Calculated properties

Within hybrid DFT (HSE06), an Y atom occupying a Sn lattice site (Y_Sn) in rutile SnO2 (charge 0, spin 1/2, about Cs symmetry, nucleus: Sn with 6 O at 2.03 to 2.08 Å, 4.96 Å from the atom with the most spin, mean of 2 alike) (remark: the isotropic part lacks core polarization) is found to have a smallest-magnitude principal value of the ¹¹⁹Sn hyperfine tensor of 11.0 MHz, an intermediate-magnitude principal component of the tin-119 hyperfine interaction of 13.1 MHz and an A(¹¹⁹Sn) principal value (largest in magnitude) of 13.2 MHz.